crystal, space group, case, method, remark, result, observed
ThOsIrAsP, P4/nmm, (001) surface, "PET-MAD, on structures that it relaxed and DFT didn't", "on the Th side of (001), with the saddle 0.77 eV below the gas", "barrier to splitting gaseous N2 by a learned potential, which relaxed the structures 0.00 eV", -
TiRe (B2) at Re richness 0.3, -, -, VASP (PBEsol), -, mean surface energy 1.93 J/m²; share of {100} facets 88.4 %; spread of the work function 80 meV; mean surface stress 0.578 N/m, -
Li–O pair in the 4 nm Ga21In15N36 layer, -, -, HSE06 multiphonon and radiative capture coefficients in Shockley-Read-Hall statistics, -, log10 of the SRH lifetime -7.69 s, -
CuCdI3, P-31m, -, r²SCAN+rVV10, -, volume 32.5 Å³ per atom, -
Cs2CaI4, I4/mmm, -, r²SCAN+rVV10, -, net moment 0.00 μB per atom, -
"alpha-phase Al2O3 in the +1 charge state with 2 more C, 1 more O, 1 more Si and 3 fewer Al than the perfect crystal (geometry 473867)", -, -, our DFT code (PBEsol), -, energy from the start -6.71 eV, -
"GaN: GaN with 2 C and 1 Si added, and 1 Ga and 1 N removed, in charge state +2, structure 7ff24a", -, -, our DFT code (PBEsol), -, energy from the start -0.31 eV, -
"InSe: monolayer InSe with 3 O and 1 Se added, structure a10cf1", -, -, our DFT code (PBEsol), -, energy from the start -5.71 eV, -
BiPtI, P-3m1, -, r²SCAN+rVV10, -, volume 28.7 Å³ per atom, -
B2 AgCd, -, -, r2SCAN, -, density 9.78 g/cm³; energy above competing phases -5 meV/atom; cohesive energy 2.04 eV/atom; states at Fermi level 0.24 per eV per atom, -
pyrite PtP2, -, -, r²SCAN+rVV10, -, density 9.16 g/cm³; energy above competing phases -362 meV/atom; cohesive energy 5.20 eV/atom, density = 9.01 g/cm³
BaLuPt2, P21/m, (100)-oriented surface, r2SCAN, -, surface energy 0.52 J/m², -